First-principles data

At the r²SCAN+rVV10//rev-vdW-DF2 level, N/Ti-terminated TiN(100) with adsorbed CH3C (remark: the same calculation in rev-vdW-DF2 missed its lab check) shows a ΔE_f [CH4(g)/H2(g) reference] of 3.13 eV.
At the r²SCAN+rVV10 level, the band of the umbrella of CH3 bonded to C (mixed with the wag of CH2 bonded to C and N; 4 modes per cell) at the reacting site after the step Hf(NEtMe)4 → Hf(NEtMe)3* + NEtMe* on bare α-quartz SiO2(0001), closed by siloxane bridges (1.4 nm² cell) (remark: the product may have lower forms) shows a weight of the assigned motion in the band of 61 %.